Computed values

formula, symmetry, case, method, remark, result
wurtzite GaN with In on 16.7% of the cation sites, -, "(0001) film at +2% biaxial strain, one quasi-random Ga40In8N48 cell, uniform polarization reversal through the layered hexagonal structure", r²SCAN+rVV10, -, volume per cation site (at the transition state) 23.36 Å³; c/a ratio (at the transition state) 1.500; computed band gap (at the transition state) 1.69 eV
added nitrogen atom in amorphous Ir₄₅Ta₅₅, -, "in one cell, at the highest saddle of the easiest endless path, with nearby atoms Ta 1.98, Ir 2.05, Ta 2.12, Ta 2.37 Å away, without zero-point energy", PBEsol on rescaled r²SCAN geometries, not checked against measurements; for H in metallic glasses such barriers are mostly above the measured ones; a learned potential made the glass, "activation energy of permeation (per atom, from N2 gas) 0.21 eV; activation energy of diffusion 3.41 eV"
beta-Si₃N₄, -, "O_{N}–Si_{N}, charge -1, spin 1/2, on the N site with 3 Si at a mean 1.74 Å and the N site with 3 Si at a mean 1.74 Å, about C1 symmetry, nucleus: O with 2 Si at 1.59 to 1.66 Å, part of the defect, 2.54 Å from the atom with the most spin", r²SCAN on HSE06 geometries, -, quadrupole coupling eQVzz/h of ¹⁷O -4.43 MHz; net spin on the atom (in its Voronoi cell) 0.072 electrons
"Ge(100)-(2×1), with one OH and one H on each dimer, and every OH on the same side of the row", -, "I atom (bonded to Ge of the surface) of reacted SiH2I2 (split into H3IO2Si (with H2O2 from the slab, with no bond to the surface), H (on Ge) and I (on Ge)), coverage 0.78 per nm²", HSE06 ΔSCF on r²SCAN+rVV10 geometries, "its lab check passed, but had no case like this; other products may be lower", "core-level I 3d5/2 binding energy (from the vacuum level of the adsorbate-free surface, calibrated to one measured line) 624.39 eV"
dissociation of adsorbed HCOOH into adsorbed COOH and H on F-precovered Ir(211) (12.8 F atoms per nm²), -, periodic surface cell of 1.09 square nanometres, RPBE//rev-vdW-DF2, "the layer rearranges into a higher form than its reference, and a lower one may exist", activation barrier from the adsorbed reactant 1.86 eV; reverse activation barrier from the separately adsorbed products 1.74 eV
"aqueous conversion of [Pb(C2H3O2)2(H2O)] (roughly square pyramidal, singlet, ligand bound by 4 carboxyl O) to [Pb(C2H3O2)2(H2O)2] (pentagonal pyramidal, singlet, ligand bound by 4 carboxyl O)", -, "balanced by liquid water; ligand, in any protonation state: acetate", PBE0-D3(BJ)/SMD//B3LYP-D4 with no outer waters, not checked against measurements, standard Gibbs energy change at 25 °C 14.0 kJ/mol
amorphous In-Ga mixed oxide with a molar In-to-Ga ratio of 1:5, -, "Ga atom (bonded to 5 O; to 4 O without the defect; 3.79 Å from the defect) at an O vacancy (charge +2; the missing O was bonded to 3 Ga; nearest metals Ga at 1.9 Å, Ga at 1.9 Å, Ga at 2.0 Å, Ga at 3.5 Å and Ga at 3.6 Å)", LAK on r²SCAN geometries, "such values missed their lab check; a learned potential made the glass; the sign means little, as η is near 1", quadrupole coupling C_Q of ⁷¹Ga -6.3 MHz
hexagonal Ti₂AlC, "P6₃/mmc, hexagonal", "interstitial nitrogen diffusion, parallel to the (001) plane, where diffusion is fastest, p(N₂) = 1 bar, dilute limit, compound formation neglected", RPBE + harmonic transition-state theory on rescaled r²SCAN geometries and vibrations, "not checked against measurements; reaching this path from the most stable site may cost more; beyond the dilute limit, so only a formal value", log10 of the permeability in atoms/(m s) (100 °C) 12.4; log10 of the permeability in atoms/(m s) (400 °C) 15.0; log10 of the permeability in atoms/(m s) (800 °C) 16.3
diffusion of the Co vacancy along the coincidence interface of Si-terminated CoSi2(111) with N-terminated wurtzite AlN(000-1), -, "coincidence-site match of 9:13 surface cells, θ = 13.9°, AlN strain 0.7%, 0.7%", PBEsol, the same calculation in r2SCAN missed its lab check; an idealized interface, "migration barrier (along [-101]) 1.85 eV; migration barrier (along [1-21]) 1.85 eV; migration barrier in the easiest direction minus the bulk's -0.71 eV; migration barrier in the easiest direction minus the bulk's, plus the segregation energy -1.78 eV"
reaction Hf(N(CH3)2)2Cp(NH)* → Hf(HN(CH3)2)(N(CH3)2)CpN* on Hf/N-terminated HfN(100), -, -, harmonic transition-state theory on RPBE//rev-vdW-DF2, "the barrier may be far too high, as the path may not begin at the reactant's lowest pose; further bonds break past the saddle", log10 of the forward rate constant in s⁻¹ (200 °C) -5.5; log10 of the forward rate constant in s⁻¹ (300 °C) -2.1; log10 of the forward rate constant in s⁻¹ (400 °C) 0.3; log10 of the backward rate constant in s⁻¹ (300 °C) 5.3
hydroxylated anatase TiO₂(001) slab with 4.7 terminally bound OH per nm² of surface, -, "surface Ti atom (bonded to 4 O, and to 2 F of the adsorbate; 1.7 Å below the adsorbate-free surface's top heavy atom) beside reacted NF3 (split into NO (with O from the slab, with no bond to the surface) and 3 × F (on Ti)), adsorbed at a surface density of 0.78 × 10¹⁴ per cm²", r²SCAN+rVV10, the real surface's full reconstruction is left out; other products may be lower, shortest bond length Ti-O 1.88 Å; longest bond length Ti-O 1.93 Å; shortest bond length Ti-F (to the adsorbate) 1.90 Å; longest bond length Ti-F (to the adsorbate) 2.00 Å
amorphous In-Ga mixed oxide with a molar In-to-Ga ratio of 1:1, -, "O atom (bonded to 3 Ga; 2.46 Å from the defect) at an O vacancy with one H 3.0 Å away (charge +1; as H on metal; the missing O was bonded to 2 In and 2 Ga; the metals nearest to the vacant site are In at 2.2 Å, Ga at 2.4 Å, Ga at 2.4 Å, In at 2.8 Å and Ga at 3.4 Å)", r2SCAN, "not checked against measurements; a learned potential made the glass; without the cell's charged background, about 0.2 eV higher per unit of positive charge; with the core hole its sign may differ", initial-state O 1s binding-energy shift (relative to its element's mean in the defect-free film) 0.07 eV; initial-state O 1s binding-energy shift (relative to the same atom without the defect) -0.01 eV
Si2N2O, Cmc21, "Al on Si's site next to Al on Si's site, charge 0, C1 symmetry, local vibrational mode: the 2nd highest of 2, mainly a stretch of N-Al, in a phonon gap", PBEsol at r²SCAN's lattice, "its lab check passed, but had no case like this; may lie within the host's longitudinal optical band", harmonic wavenumber 815 cm-1
α-cristobalite SiO₂(101) slab terminated by 4.9 single Si–OH groups per nm² of surface, -, "etch step (*O)3Si(CH3) + HCl(g) → (*O)3SiCl + CH4(g) (HCl replacing CH3), lateral cell size: 1.63 nm²", transition-state theory on HSE06-D3(BJ)//r²SCAN+rVV10 with a CCSD(T) cluster correction, r2SCAN+rVV10 missed its lab check on barriers, "log10 of the rate constant of crossing the barrier in s⁻¹ (from the adsorbed state, 25 °C) -27.4; log10 of the rate constant of crossing the barrier in s⁻¹ (from the adsorbed state, 250 °C) -10.3; log10 of the rate constant of crossing the barrier in s⁻¹ (from the adsorbed state, 600 °C) -1.2"
amorphous In-Zn oxide (In:Zn = 2:1), -, "In atom (bonded to 6 O at 2.13 to 2.26 Å), defect-free, quenched sample 3", HSE06 on r²SCAN geometries, "such values missed their lab check, which had only other elements; a learned potential made the glass; the sign means little, as η is near 1", quadrupole coupling C_Q of ¹¹⁵In -95 MHz
pristine Ta(110), -, "Cl atom (bonded to 3 Ta of the surface; one of 2 alike) of reacted BCl3 (split into BCl (on Ta) and 2 × Cl (on Ta)), adsorbed at a surface density of 0.81 × 10¹⁴ per cm²", r²SCAN+rVV10, other products may be lower, shortest bond length Cl-Ta (to the surface) 2.52 Å; longest bond length Cl-Ta (to the surface) 2.67 Å; height above the adsorbate-free surface's top heavy atom 1.9 Å